As3O9Sc (space group #9)
functional: r2SCAN meta-GGA
main Raman peak position: 977 cm-1
percent area of the most intense Raman band: 20
scattering efficiency of the strongest Raman-active phonon: 130 ×10⁻⁹ per cm per sr
total Raman efficiency S_tot: 660 ×10⁻⁹ per cm per sr
orientationally averaged clamped-ion permittivity: 3.01

MgS5Sr2Zr (space group #36)
functional: r2SCAN meta-GGA
main Raman peak position: 330 cm-1
percent area of the most intense Raman band: 18
scattering efficiency of the strongest Raman-active phonon: 430 ×10⁻⁹ per cm per sr
total Raman efficiency S_tot: 2400 ×10⁻⁹ per cm per sr
orientationally averaged clamped-ion permittivity: 5.60

K3AsS3 (space group P213)
functional: r²SCAN+rVV10 and r²SCAN
main Raman peak position: 360 cm-1
percent area of the most intense Raman band: 31
scattering efficiency of the strongest Raman-active phonon: 310 ×10⁻⁹ per cm per sr
total Raman efficiency S_tot: 1000 ×10⁻⁹ per cm per sr
orientationally averaged clamped-ion permittivity: 3.48

AgGaGeO4 (space group I-4)
functional: r2SCAN meta-GGA
main Raman peak position: 434 cm-1
percent area of the most intense Raman band: 74
scattering efficiency of the strongest Raman-active phonon: 340 ×10⁻⁹ per cm per sr
total Raman efficiency S_tot: 460 ×10⁻⁹ per cm per sr
orientationally averaged clamped-ion permittivity: 3.36